amorphous In-Ga mixed oxide with a molar In-to-Ga ratio of 2:1, In atom (bonded to 5 O; 3.20 Å from the defect) at an O vacancy holding one H (charge +1; as H on metal; the missing O was bonded to 1 In and 2 Ga; nearest metals In at 1.6 Å, Ga at 1.9 Å, Ga at 3.2 Å, In at 3.2 Å and Ga at 3.3 Å) by r²SCAN (remark: not checked against measurements; a learned potential made the glass; includes a lasting rearrangement of the glass; without the cell's charged background, about 0.2 eV higher per unit of positive charge; with the core hole its sign may differ) → In 1s BE shift (initial state only) vs. mean In BE of the defect-free film -0.35 eV, initial-state In 1s core-level binding energy shift relative to the same atom in the defect-free structure -0.28 eV
a Ga vacancy near the interface of HfO2 on GaN(0001), 6.1 Å into the GaN from interface 1, the Ga face, (0001), of GaN against HfO2, at a site bonded to 4 N by HSE06 (remark: one site in one model; a metastable level; a broken-symmetry spin state; this method missed its lab check) → vertical transition level relative to the valence band maximum of GaN, q = +1 → 0 1.14 eV, energy gained by relaxing the defect in charge state 0 from the geometry of charge state +1 0.42 eV, vertical transition level relative to the valence band maximum of GaN, q = 0 → +1 0.15 eV, energy gained by relaxing the defect in charge state +1 from the geometry of charge state 0 0.57 eV, ΔQ (+1/0) 2.1 amu^½ Å
amorphous indium gallium zinc oxide with an atomic ratio of In:Ga:Zn = 1:2:1, Zn atom (bonded to 4 O; to 5 O without the defect; 2.46 Å from the defect) at an O vacancy (charge +2; the missing O was bonded to 2 Ga and 2 Zn; nearest metals Ga at 2.1 Å, Zn at 2.2 Å, Zn at 2.5 Å, Ga at 2.6 Å and Ga at 3.4 Å) by r²SCAN (remark: not checked against measurements; a learned potential made the glass; without the cell's charged background, about 0.2 eV higher per unit of positive charge; with the core hole its sign may differ) → Zn 1s BE shift (initial state only) vs. mean Zn BE of the defect-free film -0.05 eV, initial-state Zn 1s core-level binding energy shift relative to the same atom in the defect-free structure 0.36 eV
baddeleyite-type HfO2, Al-W pair (Al_Hf–W_Hf), charge -1, spin 1, about C1 symmetry, nucleus: Hf with 7 O at 2.02 to 2.32 Å, 3.35 Å from the atom with the most spin by DD-PBE0 on HSE06 geometries (remark: hardly checked against measurements for such a metal; the isotropic part lacks core polarization) → ¹⁷⁷Hf Fermi contact hyperfine interaction 6.01 MHz, dipolar ¹⁷⁷Hf hyperfine coupling constant T (A∥ = a_iso + 2T) -0.17 MHz
hydroxylated α-Al2O3(0001), with 15.3 bridging OH per nm², O atom (in CH3AlClO3; bonded to 2 O; accepting an H bond from O) of the adsorbed product of the step O-AlMeCl* + O3 → O-AlCl(OOOMe)* (earlier: AlMe2Cl monomer binds at O-H and loses Me as CH4), coverage 0.73 per nm² by r2SCAN+rVV10 (remark: the product may have lower forms) → shortest O–O bond length 1.42 Å, maximum bond distance r_max(O–O) 1.47 Å, r(H···A) as hydrogen-bond acceptor from O–H 1.73 Å, perpendicular height above the outermost heavy atom of the adsorbate-free substrate 2.5 Å
gaseous IrMe, name: methyliridium by G0W0@ωB97X-D3(BJ)//ωB97X-D3(BJ) (remark: not checked against measurements) → binding energy of occupied level 1, counted from the highest, with levels of like energy grouped 7.9 eV, binding energy of occupied level 2, counted from the highest, with levels of like energy grouped 8.7 eV, binding energy of occupied level 3, counted from the highest, with levels of like energy grouped 8.9 eV, binding energy of occupied level 4, counted from the highest, with levels of like energy grouped 9.7 eV, binding energy of occupied level 5, counted from the highest, with levels of like energy grouped 10.3 eV, binding energy of occupied level 6, counted from the highest, with levels of like energy grouped 11.6 eV
diffusion of the interstitial Cu along the (10-12) twin boundary in WC-type TaN by RPBE (remark: not checked against measurements; a path might leave an antisite behind) → lowest activation energy for migration along the boundary minus that in the bulk -3.39 eV, migration barrier in the easiest direction minus the bulk's, plus the segregation energy -8.28 eV
Ge(111) terminated with 1 ML H (one per top Ge atom) and loaded with 1.6 HF/nm², periodic surface cell, 1.25 nm² in area by r2SCAN+rVV10 (remark: a rebuilt layer, which a real surface needn't reach) → Bader charge state (average net charge) of newly added H attached to 1 F 0.74 e, mean H-F bond length for added hydrogen bonded to 1 F 0.947 Å
substitutional Sc at the Mo site 1.7 Å below the Si-terminated (10-11) surface of hexagonal MoSi2 by rev-vdW-DF2 (remark: this method missed its lab check on pure metals) → ΔE_sub (Sc from Sc(s), Mo to Mo(s)) -0.48 eV, E_seg (vs. equivalent site 4.6 Å deep, negative when this site is preferred) -0.86 eV
a 3-atom Fe cluster on bare RuAl(110), lowest form found, unreacted with the surface by RPBE (remark: the same calculation in r2SCAN+rVV10 missed its lab check) → binding energy per atom relative to isolated adatoms (positive = bound) 0.07 eV, E_(N−1) + E_1 − E_N (adsorbed clusters and isolated adatom) 0.13 eV, energy per atom above the bulk-metal reference 0.63 eV, binding energy per atom relative to free atoms (positive = bound) 3.64 eV
a-SiO2 (4.1 OH/nm²), band of the symmetric C-H stretch of CH3 bonded to C (2 modes per cell) at the reacting site after the step O-H* + SiMe3(NEt2) → O-SiMe2(NEt2)* + CH4, computational cell 1.5 nm² in area by PBEsol (remark: not checked against measurements; one small patch, and a learned potential made the glass; the product may have lower forms; rough, from few k-points) → infrared band strength per cell, summed over the two in-plane axes 18 km/mol
B3 AlSb, Zn in an interstitial position, electrically neutral, 1x10^20 defects/cc by r2SCAN + T-matrix and Boltzmann transport (remark: this method missed its lab check) → 200 K lattice thermal conductivity 34.1 W/(m·K), 400 K lattice thermal conductivity 20.5 W/(m·K), 600 K lattice thermal conductivity 14.7 W/(m·K)
H-terminated diamond(111), one H per top-layer C atom, etch step (*C)3CH + HF(g) → (*C)3CF + H2(g) (HF replacing H), simulation box with 0.88 nm² in-plane area by HSE06-D3(BJ)//r2SCAN+rVV10 (remark: its k-points omit Γ, so the gap may be too wide) → slab LUMO energy vs. vacuum after reaction, with any gas-phase product removed -0.92 eV
isolated Ca atom on free-standing monolayer 1H-MoS2 containing a tilt grain boundary of misorientation angle 21.8° made of 5- and 7-membered rings with Mo-Mo homoelemental bonds by r2SCAN+rVV10 (remark: this method missed its lab check; the saddle is unconfirmed) → transition-state energy for penetration relative to the free atom 0.42 eV, energy relative to bulk Ca at the transition state for passing through 2.66 eV, energy at the through-sheet saddle point with respect to an adatom on the defect-free sheet 2.18 eV
one Nb atom on free-standing monolayer 1H-MoS2 with Nb in place of one Mo by r2SCAN+rVV10 (remark: this method missed its lab check; a lower state that displaces an atom of the sheet isn't counted) → binding energy at the most stable site, relative to the free atom (positive = bound) 3.93 eV, adsorption energy at the most stable site relative to bulk Nb, negative if more stable than the bulk 2.83 eV, lowest-energy-site energy with respect to an adatom on the pristine monolayer -1.27 eV
SiH3SiHSiH3 adsorbed on the Si-terminated Mo3Si(110) surface pre-covered by 7.4 Br nm⁻², slab area 1.35 × 10⁻¹⁴ cm² per cell by rev-vdW-DF2 (remark: this method missed its lab check on clean surfaces; the layer rearranges into a higher form than its reference, and a lower one may exist; an adsorbate has partly split) → change in adsorption energy relative to the clean surface (positive = weaker binding) 2.67 eV